tetragonal CoNi₂Pt [P4mm, No. 99] by optPBE-vdW → DOS within ~0.4 eV of EF 1.388 states/eV per atom, near-EF spin polarization -54.26 %, highest spin magnetic moment among all atomic sites 1.751 μ_B
MoSe₄Ta, neutral tantalum-on-molybdenum antisite in a sheet, 36-atom cell by MS0 → DOS within ~0.4 eV of EF 0.456 states/eV per atom
hexagonal In₂PtY₆ [P6̄2m, No. 189], neutral platinum self-interstitial, 27-atom cell by r²SCAN → DOS within ~0.4 eV of EF 1.061 states/eV per atom
cubic CdLuNi₄ [F4̄3m, No. 216] by HSE → DOS within ~0.4 eV of EF 0.454 states/eV per atom
211 MAX phase AlCNb₂, bromine substituting for carbon, 1 in 8 by TM → DOS within ~0.4 eV of EF 0.393 states/eV per atom
trigonal C₂N₂Nb₃Ta₅ [P3m1, No. 156] by r²SCAN-L → DOS within ~0.4 eV of EF 0.388 states/eV per atom
tetragonal GaPdRhTi [I4̄m2, No. 119], neutral gallium-site vacancy, 32-atom cell by r²SCAN+SOC (remark: doubtful: the average over energy may be far from the value at the Fermi level itself, and can even change the other way) → DOS within ~0.4 eV of EF 0.429 states/eV per atom
kingstonite (Rh₃S₄) [C2/m, No. 12] by HSE → DOS within ~0.4 eV of EF 0.162 states/eV per atom
Y2CoZn [P4/mmm], neutral Y-on-Zn antisite, 32-atom cell by r²SCAN → DOS within ~0.4 eV of EF 0.599 states/eV per atom, near-EF spin polarization 4.03 %, total magnetization of the cell 6.317 μ_B, highest spin magnetic moment among all atomic sites 1.525 μ_B
rhombohedral NbS₂ [R3̄m, No. 166] by HSE06+D3(BJ) → DOS within ~0.4 eV of EF 0.443 states/eV per atom
rhombohedral Ba₂NiP [R3m, No. 160], neutral barium-site vacancy (site 2 of 2), 28-atom cell by BEEF-vdW → DOS within ~0.4 eV of EF 0.654 states/eV per atom
monoclinic MoS₂Se₂V [Pm, No. 6], neutral selenium-site vacancy (site 3 of 4), 24-atom cell by r²SCAN → DOS within ~0.4 eV of EF 0.198 states/eV per atom, near-EF spin polarization 8.38 %, total magnetization of the cell 1.868 μ_B, highest spin magnetic moment among all atomic sites 0.696 μ_B
monoclinic Co₄Hf₂ScSi₄ [C2/m, No. 12] by GGA-PBEsol (remark: doubtful: it relaxed to a cell whose proportions differ from the given one's by over 8%) → DOS within ~0.4 eV of EF 0.636 states/eV per atom
D022 Al₃Ti, tin substituting for titanium, 1 in 9 by r²SCAN-L → DOS within ~0.4 eV of EF 0.424 states/eV per atom
trigonal Al₃Cu [P3̄m1, No. 164], indium substituting for aluminum (site 5 of 7), 2.08% In by r²SCAN → DOS within ~0.4 eV of EF 0.342 states/eV per atom
tetragonal InMg₅Rh₄ [P4/mmm, No. 123], neutral magnesium self-interstitial, 40-atom cell by GGA-PBEsol → DOS within ~0.4 eV of EF 0.522 states/eV per atom